Simulation summary

MACE-MPA-0 (machine-learned potential) predicts that MnN (manganese mononitride) (Fm-3m) (remark: not the ground state) has a speed of sound (longitudinal, polycrystalline) of 5.474 km s⁻¹, an isotropic aggregate VS of 3.288 km s⁻¹ and a θD from the mean sound velocity of 518.8 K. PBE0@PBE gives berlinite (AlPO4) (P3121) (-1.6% biaxial strain in the (0001) plane) a calculated energy band gap of 8.47 eV. Experiment gives unstrained AlPO4 (phase not stated) an optical gap of 8.1 eV. HSE06@PBE predicts that PbGe3Se4 (Pm) has a calculated Eg^dir of 1.396 eV. DFT-PBE predicts that SrPbSn2O6 (P4/mmm) has an atomic volume of 13.9 Å3/atom. DFT-HSE06 predicts that InB2PAs2 (P3m1) (on the lattice of GaB2PAs2) has a calculated Eg^dir of 0.959 eV. DFT-PBE gives Pd3Cu3Ge2 (R-3m) (at 4 GPa) an atomic volume of 13.8 Å3/atom. PET-OMat-S (machine-learned potential) gives GeSiO4 (P21) (+3% uniaxial strain along [100]) an atomic volume of 15.9 Å3/atom. GFN1-xTB (tight binding) predicts that ordered Ga0.75Al0.25As (Amm2) (+2.25% shear strain between [100] and [010]) has a strain energy of 0.750 meV per atom and a shear stress τ of 0.458 GPa. r2SCAN+D4 gives Hg11Ga4P4Cl16 (C2/m) (+2% uniaxial strain along [001]) a conduction-band effective mass of 0.62 mₑ. DFT (LDA) predicts that stishovite (silicon dioxide) (remark: doubtful: it includes the strain energy of another functional's geometry) has a heat of formation of -3.16 eV atom⁻¹. In the lab, it shows a formation enthalpy of -874.4 kJ/mol, or -3.0207 eV/atom (stishovite, 298 K). DFT-PBEsol gives Ni3Zn3GaSb (Amm2) (at 12 GPa) a cell parameter a of 4.168 Å, a unit-cell edge length b of 5.251 Å, a unit cell dimension c of 9.095 Å, a crystal density of 9.405 g/cm³, a ⟨dNN⟩ of 2.473 Å and a shortest center-to-vertex distance in the Ga coordination polyhedron of 2.456 Å. PET-MAD-S 1.6 (machine-learned potential) gives Zr3Mo3C2N4 (P3m1) (remark: without LO-TO splitting) a highest-frequency Γ mode without LO–TO splitting of 624 cm-1.